crystal & symmetry & functional & average volume per atom [A^3/atom] \\
\hline
Ti$_{3}$Ir$_{2}$Ga$_{3}$ & P-62m & r²SCAN & 16 \\